First-principles data

Calculations on β-pyrochlore CsO6Os2 (+3% biaxial strain in (001), no Poisson relaxation) with GGA-PBE yield a calculated bandgap of 0.0 eV. When unstrained CsO6Os2 (β-pyrochlore, Fd-3m) is measured, the band gap is 0 eV (a metal, no gap). Calculations on carbon (C) (space group Fmmm, #69) (under uniaxial strain of +2% in the [100] direction) with r2SCAN meta-GGA yield a calculated bandgap of 0.0 eV. In the lab, unstrained C (phase not stated) shows a band gap of 5.47 eV (indirect).